Y₃Al (Pm3̄m) was studied in r²SCAN, where its ε_2^inter(0.5 eV) equals 34, its ε_2^inter(0.75 eV) equals 31, its ε_2^inter(1 eV) equals 34, its ε_2^inter(1.25 eV) equals 39, its ε_2^inter(1.5 eV) equals 37 and its ε_2^inter(2 eV) equals 14. Ba₂IrPdAl₄ (Amm2) was studied in r²SCAN, where its ε_2^inter(0.5 eV) equals 57, its ε_2^inter(0.75 eV) equals 47, its ε_2^inter(1 eV) equals 32, its ε_2^inter(1.25 eV) equals 20, its ε_2^inter(1.5 eV) equals 13 and its ε_2^inter(2 eV) equals 8.7. Ru4RhPt4 (I4/mmm) was studied in r²SCAN, where its ε_2^inter(0.5 eV) equals 217, its ε_2^inter(0.75 eV) equals 178, its ε_2^inter(1 eV) equals 120, its ε_2^inter(1.25 eV) equals 80, its ε_2^inter(1.5 eV) equals 61 and its ε_2^inter(2 eV) equals 37. Y₂Ir₄AlSi₃ (P4̄m2) was studied in r²SCAN, where its ε_2^inter(0.5 eV) equals 54, its ε_2^inter(0.75 eV) equals 31, its ε_2^inter(1 eV) equals 37, its ε_2^inter(1.25 eV) equals 19, its ε_2^inter(1.5 eV) equals 19 and its ε_2^inter(2 eV) equals 16. Within r²SCAN, Ba₂Zn₂Si₃ (Cmcm) is found to have an ε_2^inter(0.5 eV) of 26, an ε_2^inter(0.75 eV) of 17, an ε_2^inter(1 eV) of 12, an ε_2^inter(1.25 eV) of 14, an ε_2^inter(1.5 eV) of 15 and an ε_2^inter(2 eV) of 20. BaAg₃Al₂ (Cmcm) was studied in r²SCAN, where its ε_2^inter(3 eV) equals 11 and its ε_2^inter(5 eV) equals 4.9. Sc₄SeS₂ (R3̄m) was studied in r²SCAN, where its ε_2^inter(0.5 eV) equals 81, its ε_2^inter(0.75 eV) equals 65, its ε_2^inter(1 eV) equals 30, its ε_2^inter(1.25 eV) equals 16, its ε_2^inter(1.5 eV) equals 21 and its ε_2^inter(2 eV) equals 8.2. Within r2SCAN+rVV10, Ni₅AsSe₂ (I4/mmm) is found to have an ε_2^inter(0.5 eV) of 21, an ε_2^inter(0.75 eV) of 25, an ε_2^inter(1 eV) of 27, an ε_2^inter(1.25 eV) of 29, an ε_2^inter(1.5 eV) of 31 and an ε_2^inter(2 eV) of 19.